{"formula": "the reaction CHC* → C2* + H* on Mo(110) precovered with 14.3 O per nm²", "case": "1.12 nm² cell", "xc": "harmonic transition-state theory on RPBE//rev-vdW-DF2", "remark": "the surface itself rearranges; the layer rearranges into a higher form than its reference, and a lower one may exist; the search may have missed a lower arrangement of the layer; no saddle, and the path may rise further", "log10 of the forward rate constant in s⁻¹ (200 °C)": -9.4, "log10 of the forward rate constant in s⁻¹ (300 °C)": -5.5, "log10 of the forward rate constant in s⁻¹ (400 °C)": -2.8}
{"formula": "reaction RuCp2* + O* → Ru(cyclo[CCHCHCHCH])(Cp)* + OH* on Ru(0001) precovered with 10.1 O per nm²", "case": "in-plane cell area 1.59 nm²", "xc": "harmonic transition-state theory on optB88-vdW//rev-vdW-DF2", "remark": "the same calculation in rev-vdW-DF2 missed its lab check on clean surfaces' barriers; includes a transfer of charge that depends on the cell, and is probably overstated; may be too fast, as any rise to the separated fragments isn't counted", "log10 of the forward rate constant in s⁻¹ (200 °C, per site at unit coverages)": 0.2, "log10 of the forward rate constant in s⁻¹ (300 °C, per site at unit coverages)": 2.2, "log10 of the forward rate constant in s⁻¹ (400 °C, per site at unit coverages)": 3.6}